Calculated properties

When interstitial O near the interface of SiO2 on the polar faces of GaN (5.1 Å into the GaN from interface 2, the N face, (000-1), of GaN against SiO2, bonded to 4 Ga at charge +2, bonded to 3 Ga at charge -2) is calculated with TASK (remark: one site in one model; includes a wider rearrangement of the stack; the defect moves or rebonds away from this site; the same calculation in HSE06 missed its lab check), the (+2/+1) charge transition level above the VBM of GaN is 1.28 eV and the (+1/0) charge transition level above the VBM of GaN is 1.05 eV. When nitrogen vacancy near the Al2SiO5/GaN(0001) interface (0.8 Å into the GaN from interface 2, the N face, (000-1), of GaN against Al2SiO5, at a site bonded to 3 Ga + 1 Si) is calculated with DFT-r2SCAN (remark: one site in one model; a metastable level in HSE06; includes a wider rearrangement of the stack; the same calculation in HSE06 missed its lab check), the (+3/+2) charge transition level above the VBM of GaN is 0.19 eV and the (+2/+1) charge transition level above the VBM of GaN is 0.16 eV. We ran HISS on a Ga-site vacancy with 2 H atoms added, near the interface of Al2O3 on (0001) GaN (0.8 Å into the GaN from interface 1, the Ga face, (0001), of GaN against Al2O3) (remark: one site in one model; a metastable level in HSE06; includes a wider rearrangement of the stack; the same calculation in HSE06 missed its lab check) and found that its (+3/+2) charge transition level above the VBM of GaN is 1.54 eV.